DFT results

gaseous TiH3⁻ (triplet, anion of: titanium trihydride) was studied in ωB97X-D3(BJ), where its zero-point energy equals 0.320 eV.
gaseous YCl (name: yttrium monochloride) was studied in ωB97M-V//ωB97X-D3(BJ), where its change in the cation's energy on relaxing from the neutral's geometry equals -0.04 eV and its change in the anion's energy on relaxing from the neutral's geometry equals -0.13 eV.
Within PBE0-D3(BJ)/SMD//B3LYP-D4 with no outer waters, the aqueous half-reaction [VO2(OH)2]⁻ + H2O + H⁺ + e⁻ ⇌ [VO(OH)3(H2O)]⁻ (remark: the same calculation in ωB97M-V/SMD missed its lab check; the method's mean absolute error on like measurements is 0.38 V) is found to have a standard reduction potential vs SHE of 0.10 V.
Within HSE, Zn at the Si position in beta-silicon nitride (charge -1, spin 1/2, about Cs symmetry, nucleus: N with 3 Si at 1.72 to 1.74 Å, 2.77 Å from the atom with the most spin, mean of 2 alike) is found to have an isotropic ¹⁴N hyperfine coupling a of 0.99 MHz, an axial ¹⁴N hyperfine coupling b (A∥ = a + 2b) of 1.24 MHz, a quadrupole coupling eQVzz/h of ¹⁴N of -2.32 MHz, a field-gradient asymmetry η of 0.11, a net spin on the atom (in its Voronoi cell) of 0.018 electrons and a net s spin on the atom (in its PAW sphere) of 0.001 electrons.
Within RPBE//rev-vdW-DF2, the reaction Ni(tmeda)Cl2(g) + 8 SiH2Cl2(g) → NiSi2(s) + tmeda(g) + 6 SiHCl3(g) + 5 H2(g) (tmeda: tetramethylethylenediamine) (remark: this method missed its lab check, putting depositions too far uphill) is found to have an electronic reaction energy of -2.09 eV, a reaction free energy with each gas at 1 bar (200 °C) of -3.74 eV, a reaction free energy with each gas at 1 bar (300 °C) of -4.02 eV and a reaction free energy with each gas at 1 bar (400 °C) of -4.32 eV.
H ingress at the Al-terminated (110) face of Al3Ta (hydrogen coverage 1.4 nm⁻², from the most favorable site on the surface to the most favorable one at most 2.15 Å beneath it, neglecting quantum tunneling) was studied in rev-vdW-DF2 + harmonic transition-state theory (remark: not checked against measurements), where its log10 of the rate constant in s⁻¹ (200 °C) equals 5.3, its log10 of the rate constant in s⁻¹ (300 °C) equals 6.7 and its log10 of the rate constant in s⁻¹ (400 °C) equals 7.6.
interstitial N at the Σ9 (221)[1-10] symmetric tilt grain boundary in CsCl-type NiAl (one solute atom per 0.74 nm²) was studied in RPBE (remark: not checked against measurements; the cut leaves faces that lie above the crystal's plain ones), where its Rice-Wang change in the work of separation per solute atom (negative if embrittling) (solute at its most stable site on either fracture surface) equals -0.67 eV.
Within harmonic transition-state theory on r2SCAN+rVV10//rev-vdW-DF2, the reaction cyclo[C(CH3)(O)CHCHCHCHCH]* → PhMe* + O* on Mo(110) (remark: the same calculation in rev-vdW-DF2 missed its lab check on barriers) is found to have a log10 of the forward rate constant in s⁻¹ (200 °C) of 11.9, a log10 of the forward rate constant in s⁻¹ (300 °C) of 12.2, a log10 of the forward rate constant in s⁻¹ (400 °C) of 12.4 and a log10 of the backward rate constant in s⁻¹ (300 °C, per site at unit coverages) of -5.0.
Within r2SCAN+rVV10, a surface O atom (bonded to 3 Hf, and to Hf of the adsorbate; 1.4 Å below the adsorbate-free surface's top heavy atom) beside the adsorbed product of the step O-H* + O-Hf(NMe2)3* → (O)2Hf(NMe2)2* + HNMe2 (earlier: Hf(NMe2)4 binds at O-H and loses NMe2 as HNMe2) on hydroxylated m-HfO2(-111) with terminal and bridging OH coverages of 2.3 and 2.3 nm⁻² (surface coverage 0.76 nm⁻²) (remark: the product may have lower forms) is found to have a shortest bond length O-Hf of 2.08 Å, a longest bond length O-Hf of 2.28 Å and a bond length O-Hf (to the adsorbate) of 2.57 Å.
An O atom (bonded to 1 Ga and 2 Zn; 2.63 Å from the defect) at interstitial H (charge -1; as H on metal; nearest metals In at 1.9 Å, In at 2.0 Å, Zn at 2.2 Å, Ga at 3.2 Å and Zn at 3.3 Å) in low-density a-InGaZnO4 model with ρ = 5.53 g·cm⁻³ was studied in r²SCAN (remark: such values missed their lab check; a learned potential made the glass; usually not the lowest form at this charge), where its quadrupole coupling C_Q of ¹⁷O equals 4.73 MHz and its field-gradient asymmetry η equals 0.81.
Within r2SCAN+rVV10, a free-standing (10-10) film of 4 cation layers cut from wurtzite (P63mc) GaN (bare) (remark: not checked against measurements) is found to have a spacing between cation layers 1 and 2 (counted from the surface, mean of both faces) of 2.681 Å and a spacing between cation layers 2 and 3 (counted from the surface, mean of both faces) of 2.734 Å.
A Ga atom (bonded to 4 O; 3.68 Å from the defect) at an O vacancy holding one H (charge +1; as H on metal; the missing O was bonded to 3 Ga; nearest metals Ga at 1.8 Å, Ga at 2.0 Å, Ga at 2.1 Å, Ga at 2.8 Å and Ga at 3.4 Å) in amorphous oxide with a metal composition of In:Ga:Zn = 1:4:1 was studied in r²SCAN (remark: such values missed their lab check; a learned potential made the glass), where its quadrupole coupling C_Q of ⁷¹Ga equals 16.5 MHz and its field-gradient asymmetry η equals 0.65.
CsCl-type IrAl(110) under a thin melt-quenched SiO2 layer (layer of 38 atoms per nm², mean of 2 samples, 101 Å² surface cell) was studied in PBEsol + Boltzmann transport (remark: the same calculation in r2SCAN missed its lab check on pure metals; a learned potential made the layer; a wider cell would probably scatter more), where its diffuseness 1 - p of electron scattering (share of drift momentum lost, 0 if specular) equals 0.443, its added resistivity times thickness per surface of a thick film (averaged over current directions) equals 18.09 μΩ cm nm, its added resistivity times thickness per surface of a thick film (current along [001]) equals 13.51 μΩ cm nm and its added resistivity times thickness per surface of a thick film (current along [1-10]) equals 22.50 μΩ cm nm.
Within PBEsol ΔSCF on r2SCAN+rVV10 geometries, a C atom (in C9H17HfN2O3; bonded to H and 2 C; C-C 1.34 to 1.49 Å) of the adsorbed product of the step O-Hf(C5H5)(NMe2)2* + O3 → O-Hf(NMe2)2(C5H5O3)* (earlier: HfCp(NMe2)3 binds at O-H and loses NMe2 as HNMe2) on (101) face of alpha-cristobalite SiO2 carrying 4.9 hydroxyls per square nanometre as single silanols (surface coverage 0.61 nm⁻²) (remark: its lab check passed, but had no case like this; the product may have lower forms) is found to have a core-level C 1s binding energy (from the vacuum level of the adsorbate-free surface, calibrated to one measured line) of 289.37 eV.
NF3 adsorbed on Si(100)-(2×1), with one NH2 and one H on each dimer, and every NH2 on the same side of the row (coverage 0.85 per nm², intact) was studied in r2SCAN+rVV10 (remark: not checked against measurements; at best metastable, as a reacted form is lower in r2SCAN+rVV10), where its adsorption energy (negative if bound) equals -0.18 eV.
H2O2 adsorbed on Ni(111) was studied in rev-vdW-DF2, where its shortest bond from adsorbate O to surface Ni equals 2.06 Å, its longest O-H bond length within the adsorbate equals 0.99 Å and its O-O bond length within the adsorbate equals 1.50 Å.
Within PBE0-D3(BJ)//ωB97X-D3(BJ), gaseous GaMe(OH) (name: hydroxo(methyl)gallium) (remark: not checked against measurements) is found to have a vertical ionization energy of 7.76 eV, an adiabatic ionization energy of 6.73 eV, a vertical electron affinity of 0.90 eV, an adiabatic electron affinity of 1.25 eV and an anion vertical detachment energy of 1.49 eV.
Within scalar-relativistic LDA, a single gas-phase pair of neutral O and Cd atoms (lowest electronic state found, relative to the separated-atom limit) (remark: not checked against measurements) is found to have an interaction energy (1.8 Å apart) of -2.150 eV and an interaction energy (2 Å apart) of -1.987 eV.
The bound S–vacancy pair, with the vacancy on the Ru site, in RuAl (ruthenium aluminide) in Pm-3m, No. 221 (7 Ru and 4 Al neighbouring S, after migration of one Al from its own sublattice to that of Ru, energy to create the vacancy included, S supplied by H2S liberating H2, Ru removed to a pure Ru reservoir) was studied in PBEsol on rescaled r2SCAN geometries (remark: not checked against measurements), where its solution energy (without zero-point energy) equals 1.20 eV and its solution energy (with zero-point energy from r2SCAN) equals 1.11 eV.
Within transition-state theory on r2SCAN+rVV10 (no better than guessing on published processes), the initial uptake of dicarbonyl(cyclopentadienyl)(ethyl)ruthenium after the inhibitor (dimethylamino)trimethylsilane (100 Pa; a full layer wherever it stays) on bare Ru(0001) surface versus a methylated amorphous SiO2 surface used to model SiOCH, with 2.8 Si-CH3 and 1.4 OH per nm² (precursor gas at 10 Pa) (remark: this method missed its lab check on sticking probabilities; first steps on ideal surfaces, not a film's selectivity; one patch of a glass that a learned potential made; the slab may have a lower form; this approach missed its lab check on selectivity; uptake on Ru(0001) is rough) is found to have a log10 of the uptake rate on Ru(0001) over that on SiOCH (150 °C) of 13.6, a log10 of the uptake rate on Ru(0001) over that on SiOCH (250 °C) of 10.1 and a log10 of the uptake rate on Ru(0001) over that on SiOCH (350 °C) of 8.1.
An O atom (neighbours Ga at 1.87 Å (which has 3 O), Zn at 2.04 Å (4 O), Zn at 2.04 Å (4 O), Zn at 2.14 Å (4 O); 3.43 Å from the defect) at an O vacancy (charge +1; the missing O was bonded to 1 Ga and 3 Zn; nearest metals Ga at 1.7 Å, Zn at 1.8 Å, Zn at 2.8 Å, Zn at 2.8 Å and Zn at 3.1 Å) in amorphous Ga-Zn oxide (Ga:Zn = 1:5) was studied in LAK on r2SCAN geometries (remark: a learned potential made the glass; this form is never the stable one in HSE06), where its net s spin on the atom (in its PAW sphere) equals 0.004 electrons and its net p spin on the atom (in its PAW sphere) equals 0.053 electrons.
Within r2SCAN-D4//PBE0-D3(BJ), the gas-phase reaction BCl2(OEt) → BCl2(OH) + C2H4 (remark: not checked against measurements) is found to have a reaction enthalpy at 298 K of 68.9 kJ/mol.
Within transition-state theory on rev-vdW-DF2//r2SCAN+rVV10, tetrakis(dimethylamido)molybdenum adsorbed on a full inhibitor layer of bis(dimethylamino)dimethylsilane (bound by SiMe2(NMe2)2 → SiC4H12N* + C2H6N*; 1.3 per nm²), less one molecule per cell, on clean W(110) (lateral cell area 1.48 nm², under 10 Pa of gas) (remark: not checked against measurements; the inhibitors move aside, over an unknown barrier; with estimated vibrations) is found to have a log10 of the equilibrium fractional coverage by the intact molecule, ignoring reactions (250 °C) of 0.0.
the short-circuited CoSi2/o-ZrO2/CoSi2 heterostructure (polar Pca2_1 phase, Co-terminated electrodes, all layers (001)-oriented) (t_FE = 8 cation layers, CoSi2 (fluorite type) strained to match the FE, single domain, abrupt electrode/FE interfaces, P = 0 for cubic fluorite) was studied in PBEsol on r2SCAN+rVV10 geometries (remark: not checked against measurements), where its out-of-plane electric field in the film (negative if it opposes the polarization) equals 5.7 MV/cm.
Within CCSD(T)//ωB97X-D3(BJ), dissociative electron ionisation of an isolated InFCl molecule giving neutral InCl, F⁺ and 2 outgoing electrons (remark: not checked against measurements) is found to have a thermochemical threshold energy at 0 K of 19.98 eV.
Within r2SCAN + T-matrix and Boltzmann transport, substitutional Cu in diamond (carbon) (neutral defect with 3 unpaired electrons, concentration 1 × 10²⁰ cm⁻³) (remark: this method missed its lab check; leaves out scattering by the defect's spin or reorientation) is found to have a lattice thermal conductivity at 200 K of 940 W/(m K), a lattice thermal conductivity at 400 K of 515 W/(m K) and a lattice thermal conductivity at 600 K of 440 W/(m K).
Within r2SCAN + one-dimensional multiphonon theory with HSE06 coupling, C at the O position in beta-gallium oxide in C2/m, No. 12 (3-fold Ga-coordinated O site, mean distance 1.87 Å, total magnetic moment 1 μB for q = +1 and 0 μB for q = 0) (remark: one charge is never the lowest (negative U); the host also self-traps holes; depends on where the coupling is taken; such values missed their lab check badly, and real capture can be far faster) is found to have a direct multiphonon capture cross-section at 300 K (hole capture at charge 0) of 1.7e-15 cm².
Within PBEsol on rescaled r2SCAN geometries, an isolated 2.99 nm thick (0001) slab of Ru (ruthenium) in P6_3/mmc, No. 194 (14 atomic layers thick, [1-100] transport direction, T = 300 K) (remark: not checked against measurements) is found to have a ballistic conductance per width (Fermi level shifted by -0.2 eV) of 55.7 G₀/nm, a ballistic conductance per width (Fermi level shifted by -0.1 eV) of 55.5 G₀/nm, a ballistic conductance per width (Fermi level shifted by +0.1 eV) of 57.5 G₀/nm and a ballistic conductance per width (Fermi level shifted by +0.2 eV) of 57.5 G₀/nm.
Within LC-ωPBE, dangling bond on a silicon atom with two Si and one O nearest neighbors, in the vicinity of the Al2O3/Si(001) interface (0.6 Å into the Si from interface 1, the upper (001) face of Si against Al2O3, total charge 0, reaction: Si• + H2O → Si-OH + H) (remark: one path at one site in one model; the released atom ends up bonded, not free; an end point may not be fully relaxed; more than one step, with one saddle converged; not checked against measurements) is found to have a reverse barrier of 1.06 eV.
Within r²SCAN, the tetragonal (P42/nmc) phase of ZrO2 doped with Ba on 3.12% of cation sites, with 1.56% of the O sites vacant for charge compensation (epitaxially strained to the (001) plane of the polar phase at -1% biaxial strain, in its own lowest-energy orientation, single Zr31BaO63 SQS) (remark: the same calculation in r2SCAN+rVV10 missed its lab check; linear only in small fields) is found to have a mean static permittivity (at fixed strain) of 50.8, a static permittivity normal to the film (at fixed strain, with its fourfold axis in the film's plane) of 65.1, a lowest principal static permittivity (at fixed strain) of 20.8, a middle principal static permittivity (at fixed strain) of 60.9 and a highest principal static permittivity (at fixed strain) of 70.7.
Within r2SCAN+rVV10, the reaction Si-C + H2 → Si-H + H-C of one molecule with one Si-C bond in organosilicate glass (SiCOH) with 25% of the bridging O atoms replaced by CH2 (Si32C16O48H32 supercell) (at one 1.87 Å bond picked for a low product, with the attacked Si bonded to 2 O and 2 C, and the leaving C to 2 H and 2 Si at angles of 107°, 111° and 116° to the bond, at the transition state) (remark: the glass is a bond-switching model; other bonds change too) is found to have a Bader charge of the attacked Si of 3.04 e, a Bader charge of the leaving C of -1.15 e, a Bader charge of the molecule's attacking H of -0.53 e and a Bader charge of the transferred H of 0.10 e.
Within HISS, Cl on O's site in amorphous In-Ga-Zn oxide (In:Ga:Zn = 3:1:1) (at an O site originally bonded to Ga at 1.85 Å, Ga at 1.95 Å, In at 2.16 Å) (remark: a learned potential made the glass; not checked against measurements; one site in one model) is found to have a transition level below conduction band (+1/-1) of -1.41 eV.